DFT results

Formula, System, Method, Remark, "Surface energy per unit area (mean of both faces, relative to the crystal and free H2O at 0 K) [J/m²]", "Energy above the monoclinic bulk (space group P21/c), with H2O referenced to the free molecule at 0 K [meV per cation]", Parent bulk phase energy with the monoclinic (P21/c) bulk set to zero [meV per cation]
"slab model of the orthorhombic Pca21 HfO2 (001) surface (free-standing, 6 cation layers)", "polar axis c, 1×2 cell, with 2 × (OH⁻ added on the positive face and H⁺ added on the negative face) per 52 Å² cell", r2SCAN+rVV10, not checked against measurements, 1.48, 447.5, 44.8